Calculated properties

* trigonal BaSr2Ti3O9 (No. 164), biaxially strained by +1.6% in the (0001) plane: SevenNet-l3i5 (machine-learned potential) V/N 12.8 Å³/atom
* rhombohedral Cr3GaHfSe8 (No. 160), two-up, one-down spin sequence: MGGAC theoretical E_g 0.87 eV